Formula, Space group, Method, Excess of the RPA's formation energy over the functional's [eV per atom]
rock salt MgSe, "Fm3̄m, no. 225", derived from our DFT code (r2SCAN) and from the RPA on formation and cohesion (on r2SCAN's orbitals), -0.07
TiP-type HfAs, "P6₃/mmc, no. 194", derived from our DFT code (r2SCAN) and from the RPA on formation and cohesion (on r2SCAN's orbitals), 0.10
γ-CuI, -, derived from VASP (r2SCAN) and from the RPA on formation and cohesion (on r2SCAN's orbitals), -0.11
CsCl-type ScCu, -, derived from our DFT code (r2SCAN) and from the RPA on formation and cohesion (on r2SCAN's orbitals), 0.00
La2PtSe, Cmcm, derived from ABINIT (r2SCAN) and from the RPA on formation and cohesion (on r2SCAN's orbitals), 0.14
Ti₂RuCu₂, "I4/mmm, no. 139", derived from our DFT code (LDA) and from the RPA on formation and cohesion (on r2SCAN's orbitals), 0.05
Sc₂VN₃, "P3̄m1, no. 164", derived from VASP (r2SCAN) and from the RPA on formation and cohesion (on r2SCAN's orbitals), 0.15
PtSe, "P4₂/mmc, no. 131", derived from ABINIT (r2SCAN) and from the RPA on formation and cohesion (on r2SCAN's orbitals), 0.03
FeAsTe, P21/c, derived from our DFT code (r2SCAN) and from the RPA on formation and cohesion (on r2SCAN's orbitals), -0.17
Cu4I3Br, Cm, derived from VASP (r2SCAN) and from the RPA on formation and cohesion (on r2SCAN's orbitals), -0.04
InBi, "F4̄3m, no. 216", derived from ABINIT (r2SCAN) and from the RPA on formation and cohesion (on r2SCAN's orbitals), 0.10
monoclinic Ga2S3, Cc, derived from our DFT code (r2SCAN) and from the RPA on formation and cohesion (on r2SCAN's orbitals), -0.04
KCuTe, P63/mmc, derived from VASP (r2SCAN) and from the RPA on formation and cohesion (on r2SCAN's orbitals), -0.04
rock salt ScN, -, derived from VASP (r2SCAN) and from the RPA on formation and cohesion (on r2SCAN's orbitals), 0.08
Co₉S₈, "Fm3̄m, no. 225", derived from our DFT code (r2SCAN) and from the RPA on formation and cohesion (on r2SCAN's orbitals), 0.04
TiWN₂, "P4/mmm, no. 123", derived from our DFT code (r2SCAN) and from the RPA on formation and cohesion (on r2SCAN's orbitals), 0.09
zinc blende CuCl, -, derived from VASP (SCAN) and from the RPA on formation and cohesion (on r2SCAN's orbitals), -0.10
SrNiF6, R-3, derived from our DFT code (r2SCAN) and from the RPA on formation and cohesion (on r2SCAN's orbitals), 0.21
In₇Te, "Fm3̄m, no. 225", derived from ABINIT (r2SCAN) and from the RPA on formation and cohesion (on r2SCAN's orbitals), -0.01